When S at the O position complexed with interstitial H in monoclinic HfO₂ (P2₁/c) is calculated with DFT (r2SCAN) (remark: a level of S_O–H_i may be missing), the transition level above valence band (+3/+1) is 1.04 eV and the transition level above valence band (+1/-1) is 3.25 eV.

We ran hybrid DFT (HSE06) on Mo at the Ta position in B-Ta₂O₅ and found that its transition level above valence band (+1/0) is 2.84 eV, its transition level below conduction band (+1/0) is 1.86 eV, its transition level above valence band (0/-1) is 3.43 eV, its transition level below conduction band (0/-1) is 1.27 eV, its transition level above valence band (-1/-2) is 3.61 eV and its transition level below conduction band (-1/-2) is 1.09 eV.

When S on O's site in Y2OS2 (P21/c) is calculated with r2SCAN with HSE06 band edges, the transition level above valence band (+2/0) is 0.71 eV and the transition level below conduction band (+2/0) is 2.87 eV.

When a Pd self-interstitial in Li₂PdO₂ (lithium palladium oxide) (Immm) is calculated with DD-RSH-CAM, the transition level above valence band (-1/-2) is 3.70 eV and the transition level below conduction band (-1/-2) is 1.15 eV.

When a vacant S site in LaCuTeS (P2₁/c) is calculated with hybrid DFT (HSE06) (remark: further charges may be stable), the transition level above valence band (+2/+1) is 0.51 eV, the transition level below conduction band (+2/+1) is 0.55 eV, the transition level above valence band (+1/0) is 0.75 eV and the transition level below conduction band (+1/0) is 0.32 eV.

When S at the As position in RhAs₂ (rhodium arsenide) (P2₁/c) (Wyckoff position 4e at (0.16, 0.13, 0.82)) is calculated with r2SCAN with HSE06 band edges (remark: further charges may be stable), the transition level above valence band (+1/0) is 0.63 eV and the transition level below conduction band (+1/0) is 0.09 eV.

When F on S's site in Cd4Te3S (Pmm2) is calculated with r2SCAN+rVV10 with HSE06 band edges, the transition level above valence band (+1/-1) is 1.01 eV and the transition level below conduction band (+1/-1) is 0.34 eV.

When Cl at the O position in Au₃ScO₆ (gold scandium oxide) (P1̄) (Wyck. 2i, x/a = 0.24, y/b = 0.69, z/c = 0.15) is calculated with DD-RSH-CAM, the transition level above valence band (+1/0) is 2.21 eV, the transition level below conduction band (+1/0) is 1.15 eV, the transition level above valence band (0/-1) is 3.28 eV and the transition level below conduction band (0/-1) is 0.08 eV.

When N at the O position complexed with a vacant O site in C-type Y₂O₃ is calculated with PBE0 (remark: N_O–v_O(+5) may not be converged), the transition level above valence band (+5/+4) is 0.81 eV.

When interstitial H in La₂AgP₂O (C2/m) is calculated with r2SCAN with HSE06 band edges, the transition level above valence band (+1/-1) is 0.25 eV and the transition level below conduction band (+1/-1) is 0.33 eV.

We ran DD-RSH-CAM on N at the Se position in AgGa₂AsSe₂ (I4̄m2) and found that its transition level above valence band (0/-1) is 0.38 eV and its transition level below conduction band (0/-1) is 0.81 eV.

We ran hybrid DFT (HSE06) on Cl at the S position in Ba₂SeS (R3̄m) (remark: further charges may be stable) and found that its transition level above valence band (+1/0) is 2.87 eV and its transition level below conduction band (+1/0) is 0.04 eV.

We ran DD-RSH-CAM on a Zr-on-W antisite defect in orthorhombic Zr₂WO₄(PO₄)₂ and found that its transition level above valence band (-1/-2) is 3.56 eV and its transition level below conduction band (-1/-2) is 4.01 eV.

We ran hybrid DFT (HSE06) on F at the Se position in olivine-type Ca₂SiSe₄ (4c lattice site at (0.41, 0.25, 0.25) in reduced coordinates) and found that its transition level above valence band (+1/-1) is 2.19 eV and its transition level below conduction band (+1/-1) is 1.26 eV.

When Cl on Se's site in 2H-WSe2 (P63/mmc) is calculated with r2SCAN+rVV10 with HSE06 band edges, the transition level above valence band (+1/0) is 1.21 eV and the transition level below conduction band (+1/0) is 0.29 eV.

We ran hybrid DFT (HSE06) on F at the S position in hexagonal Ga₂S₃ (P6₁) (6a position with (x, y, z) = (0.01, 0.67, 0.71)) and found that its transition level above valence band (+1/-1) is 1.96 eV and its transition level below conduction band (+1/-1) is 0.96 eV.